Computed values

With G0W0@ωB97X-D3(BJ)//ωB97X-D3(BJ), we obtain for gaseous AlMe2(O2CH) (name: (formato)dimethylaluminium) (remark: not checked against measurements) a binding energy of occupied level 8, counted from the highest, with levels of like energy grouped of 18.0 eV, a binding energy of occupied level 9, counted from the highest, with levels of like energy grouped of 21.3 eV, a binding energy of occupied level 10, counted from the highest, with levels of like energy grouped of 21.9 eV, a binding energy of occupied level 11, counted from the highest, with levels of like energy grouped of 31.4 eV and a binding energy of occupied level 12, counted from the highest, with levels of like energy grouped of 34.7 eV.

Calculations on gaseous GaCl3(OH2) (name: aquatrichlorogallium) with G0W0@ωB97X-D3(BJ)//ωB97X-D3(BJ) (remark: not checked against measurements) yield a binding energy of occupied level 8, counted from the highest, with levels of like energy grouped of 21.5 eV, a binding energy of occupied level 9, counted from the highest, with levels of like energy grouped of 24.5 eV, a binding energy of occupied level 10, counted from the highest, with levels of like energy grouped of 25.2 eV, a binding energy of occupied level 11, counted from the highest, with levels of like energy grouped of 27.7 eV, a binding energy of occupied level 12, counted from the highest, with levels of like energy grouped of 27.8 eV and a binding energy of occupied level 13, counted from the highest, with levels of like energy grouped of 35.2 eV.

With G0W0@ωB97X-D3(BJ)//ωB97X-D3(BJ), we obtain for gaseous ZnCl2(AsH3) (name: (arsine)dichlorozinc) (remark: not checked against measurements) a binding energy of occupied level 8, counted from the highest, with levels of like energy grouped of 22.4 eV, a binding energy of occupied level 9, counted from the highest, with levels of like energy grouped of 23.9 eV and a binding energy of occupied level 10, counted from the highest, with levels of like energy grouped of 24.2 eV.

With G0W0@ωB97X-D3(BJ)//ωB97X-D3(BJ), we obtain for gaseous SiH2(NH2)2 (name: diaminosilane) (remark: not checked against measurements) a binding energy of occupied level 8, counted from the highest, with levels of like energy grouped of 26.8 eV.

Calculations on gaseous BHMeCl (name: chloro(methyl)borane) with G0W0@ωB97X-D3(BJ)//ωB97X-D3(BJ) (remark: not checked against measurements) yield a binding energy of occupied level 8, counted from the highest, with levels of like energy grouped of 23.2 eV and a binding energy of occupied level 9, counted from the highest, with levels of like energy grouped of 25.7 eV.

With G0W0@ωB97X-D3(BJ)//ωB97X-D3(BJ), we obtain for gaseous GaCl2(OPh) (name: dichloro(phenoxo)gallium) (remark: not checked against measurements) a binding energy of occupied level 8, counted from the highest, with levels of like energy grouped of 12.9 eV, a binding energy of occupied level 9, counted from the highest, with levels of like energy grouped of 13.4 eV, a binding energy of occupied level 10, counted from the highest, with levels of like energy grouped of 14.3 eV, a binding energy of occupied level 11, counted from the highest, with levels of like energy grouped of 14.7 eV, a binding energy of occupied level 12, counted from the highest, with levels of like energy grouped of 14.9 eV and a binding energy of occupied level 13, counted from the highest, with levels of like energy grouped of 15.5 eV.

Calculations on gaseous MgCpH (name: (cyclopentadienyl)hydridomagnesium) with G0W0@ωB97X-D3(BJ)//ωB97X-D3(BJ) (remark: not checked against measurements) yield a binding energy of occupied level 8, counted from the highest, with levels of like energy grouped of 22.7 eV and a binding energy of occupied level 9, counted from the highest, with levels of like energy grouped of 27.2 eV.

With G0W0@ωB97X-D3(BJ)//ωB97X-D3(BJ), we obtain for gaseous SnMe3(Me-amd) (name: (N,N'-dimethylacetamidinato)trimethyltin) (remark: not checked against measurements) a binding energy of occupied level 8, counted from the highest, with levels of like energy grouped of 13.5 eV, a binding energy of occupied level 9, counted from the highest, with levels of like energy grouped of 13.7 eV, a binding energy of occupied level 10, counted from the highest, with levels of like energy grouped of 13.8 eV, a binding energy of occupied level 11, counted from the highest, with levels of like energy grouped of 13.9 eV, a binding energy of occupied level 12, counted from the highest, with levels of like energy grouped of 14.3 eV and a binding energy of occupied level 13, counted from the highest, with levels of like energy grouped of 14.6 eV.

With G0W0@ωB97X-D3(BJ)//ωB97X-D3(BJ), we obtain for gaseous Mg(OH)(Me-amd) (name: (N,N'-dimethylacetamidinato)(hydroxo)magnesium) (remark: not checked against measurements) a binding energy of occupied level 8, counted from the highest, with levels of like energy grouped of 14.4 eV, a binding energy of occupied level 9, counted from the highest, with levels of like energy grouped of 14.8 eV, a binding energy of occupied level 10, counted from the highest, with levels of like energy grouped of 15.3 eV, a binding energy of occupied level 11, counted from the highest, with levels of like energy grouped of 15.7 eV, a binding energy of occupied level 12, counted from the highest, with levels of like energy grouped of 16.3 eV and a binding energy of occupied level 13, counted from the highest, with levels of like energy grouped of 17.3 eV.

Calculations on gaseous AlCl2(OiPr) (name: dichloro(isopropoxo)aluminium) with G0W0@ωB97X-D3(BJ)//ωB97X-D3(BJ) (remark: not checked against measurements) yield a binding energy of occupied level 8, counted from the highest, with levels of like energy grouped of 13.7 eV, a binding energy of occupied level 9, counted from the highest, with levels of like energy grouped of 14.1 eV, a binding energy of occupied level 10, counted from the highest, with levels of like energy grouped of 14.2 eV, a binding energy of occupied level 11, counted from the highest, with levels of like energy grouped of 15.0 eV, a binding energy of occupied level 12, counted from the highest, with levels of like energy grouped of 15.3 eV and a binding energy of occupied level 13, counted from the highest, with levels of like energy grouped of 16.2 eV.

Calculations on gaseous Sr(O2CH)2 (name: bis(formato)strontium) with G0W0@ωB97X-D3(BJ)//ωB97X-D3(BJ) (remark: not checked against measurements) yield a binding energy of occupied level 8, counted from the highest, with levels of like energy grouped of 30.1 eV and a binding energy of occupied level 9, counted from the highest, with levels of like energy grouped of 33.0 eV.

With G0W0@ωB97X-D3(BJ)//ωB97X-D3(BJ), we obtain for gaseous GaEt2Cl (name: chlorodiethylgallium) (remark: not checked against measurements) a binding energy of occupied level 8, counted from the highest, with levels of like energy grouped of 14.8 eV, a binding energy of occupied level 9, counted from the highest, with levels of like energy grouped of 15.3 eV, a binding energy of occupied level 10, counted from the highest, with levels of like energy grouped of 20.1 eV, a binding energy of occupied level 11, counted from the highest, with levels of like energy grouped of 20.4 eV, a binding energy of occupied level 12, counted from the highest, with levels of like energy grouped of 23.8 eV and a binding energy of occupied level 13, counted from the highest, with levels of like energy grouped of 24.0 eV.

Calculations on gaseous ZnMe(Me-amd) (name: (N,N'-dimethylacetamidinato)(methyl)zinc) with G0W0@ωB97X-D3(BJ)//ωB97X-D3(BJ) (remark: not checked against measurements) yield a binding energy of occupied level 8, counted from the highest, with levels of like energy grouped of 14.4 eV, a binding energy of occupied level 9, counted from the highest, with levels of like energy grouped of 14.7 eV, a binding energy of occupied level 10, counted from the highest, with levels of like energy grouped of 15.2 eV, a binding energy of occupied level 11, counted from the highest, with levels of like energy grouped of 15.5 eV, a binding energy of occupied level 12, counted from the highest, with levels of like energy grouped of 15.8 eV and a binding energy of occupied level 13, counted from the highest, with levels of like energy grouped of 15.8 eV.

With G0W0@ωB97X-D3(BJ)//ωB97X-D3(BJ), we obtain for gaseous Sn(OtBu)2 (name: bis(tert-butoxo)tin) (remark: not checked against measurements) a binding energy of occupied level 8, counted from the highest, with levels of like energy grouped of 12.5 eV, a binding energy of occupied level 9, counted from the highest, with levels of like energy grouped of 12.8 eV, a binding energy of occupied level 10, counted from the highest, with levels of like energy grouped of 12.9 eV, a binding energy of occupied level 11, counted from the highest, with levels of like energy grouped of 13.2 eV, a binding energy of occupied level 12, counted from the highest, with levels of like energy grouped of 13.6 eV and a binding energy of occupied level 13, counted from the highest, with levels of like energy grouped of 13.9 eV.

With G0W0@ωB97X-D3(BJ)//ωB97X-D3(BJ), we obtain for gaseous SiI2 (name: diiodosilylene) (remark: not checked against measurements) a binding energy of occupied level 8, counted from the highest, with levels of like energy grouped of 21.1 eV and a binding energy of occupied level 9, counted from the highest, with levels of like energy grouped of 21.9 eV.

With G0W0@ωB97X-D3(BJ)//ωB97X-D3(BJ), we obtain for gaseous ZnH(vinyl) (name: hydrido(vinyl)zinc) (remark: not checked against measurements) a binding energy of occupied level 8, counted from the highest, with levels of like energy grouped of 23.9 eV.